Ag2HgGeS4 in I-42m, -3% biaxial strain in the (001) plane by DFT-LDA → V/N 21.4 Å^3/atom
GaAlAsBi in P3m1, on the lattice of GaAlAsSb by TPSS → near-Fermi-level density of states (DOS, window half-width ≈ 0.2 eV) 0.035 states/eV per atom
PtTe5 in P2/m, +3.38% shear strain between [010] and [100] by DFT (PBEsol) → near-Fermi-level density of states (DOS, window half-width ≈ 0.2 eV) 0.306 states/eV per atom, elastic strain energy 3.831 meV/atom, stress in shear 1.307 GPa
HgZnCdSe3 in Cc, +1% uniaxial strain along [010] by HSE06 hybrid DFT → V/N 27.1 Å^3/atom